Simulation summary

According to r²SCAN+rVV10, Be3HgI6(4-3-11) surface [R-3, No. 148] has an E_surf of 0.21 J/m².
At the r2SCAN level, AsB2P(110) surface [Pna21, No. 33] shows an E_surf of 1.46 J/m².
At the r2SCAN level, Al2O9Rh4(01-12) surface [P-3c1, No. 165] shows an E_surf of 1.67 J/m².
At the r2SCAN level, orthorhombic BaNi2P4(110) surface (non-spin-polarized) shows an E_surf of 0.68 J/m².
According to r2SCAN, ordered Ti3Ge0.5Si0.5(100) surface [P-4, No. 81] has an E_surf of 1.90 J/m².
According to r²SCAN+rVV10, H4Li2O6Te(111) surface [C2/c, No. 15] has an E_surf of 0.63 J/m².
At the r2SCAN level, AuPt3Si(112) surface [P4/nmm, No. 129] shows an E_surf of 1.55 J/m².
According to r2SCAN, the (211) surface of Li8Sr [I4/mmm] has an E_surf of 0.42 J/m².